Calculated properties

Calculations on Ca2Zr7O16 in P-1, triclinic with r2SCAN yield a net moment of 0.00 μB per atom. Calculations on Cu3Pa7O19 in C2, monoclinic with r²SCAN+U yield a net moment of 0.00 μB per atom. Calculations on Ag3GeS4 in I-42m with r²SCAN+rVV10 yield a net moment of 0.00 μB per atom. Calculations on Cs2Rb6AuIn11 in R-3c, rhombohedral with r2SCAN yield a net moment of 0.00 μB per atom. With r²SCAN+rVV10, we obtain for RbScO2 in P63/mmc, hexagonal a net moment of 0.00 μB per atom. With r²SCAN+rVV10, we obtain for Y3Au3Bi4 in P3m1, trigonal a net moment of 0.00 μB per atom. Calculations on Zn4Sb7AsO16 in Pm with r²SCAN+rVV10 yield a net moment of 0.00 μB per atom. Calculations on GeSi2 in P-3m1, trigonal with r²SCAN+rVV10 yield a net moment of 0.00 μB per atom. With r2SCAN, we obtain for K2Ge2S5·H2O in P1, triclinic a net moment of 0.00 μB per atom. Calculations on SrZnAl3 in I4mm, tetragonal with r2SCAN yield a net moment of 0.00 μB per atom. Calculations on HfTiO2S2 in P21, monoclinic with r²SCAN+rVV10 yield a net moment of 0.00 μB per atom. With vdW-DF3-opt2, we obtain for Y2InTe4 in R-3m, rhombohedral a net moment of 0.00 μB per atom.